Calculated properties

crystal, system, functional, energy relative to the unstrained structure [meV per atom], uniaxial membrane stress (negative in compression) [N/m]
ZrS2, "sheet, +2.4% uniaxial strain in its plane, at right angles to a shortest lattice vector", DFT-LDA, 5.273, 1.866